DFT results

Task: estimate the BEEF-vdW on rev-vdW-DF2 geometries result for an ordered monolayer of the amine C18H39N (R-NH2 → RNH2*, R = octadecyl) on clean AlN(10-10) (remark: this kind of calculation missed its lab check; at one density or more, protons moved, so the layer isn't quite the equation's product).
Answer: surface coverage that minimizes the energy per molecule (out of 2.59, 3.24 and 4.32) 2.59 molecules/nm²